DFT results

Crystal & Case & Theory & Remark & Binding energy of H relative to interstitial H at 5.8 Å into the amorphous InGaZnO₄, positive for bound, E_F at the a-InGaZnO₄ VBM [eV] & Binding energy relative to interstitial H 5.8 Å into amorphous InGaZnO₄, bound positive, midgap Fermi level of amorphous InGaZnO₄ [eV] & Energy to release H to an interstitial site 5.8 Å into amorphous InGaZnO₄, Fermi level at the CBM of amorphous InGaZnO₄ [eV] \\
\hline
Al_Ga + H near the interface of amorphous HfO₂ on amorphous InGaZnO₄ & a-InGaZnO₄ side of interface 1, d = 1.0 Å & hybrid DFT (HSE06) & one site in one model; not checked against measurements & 0.49 & 0.49 & 0.49 \\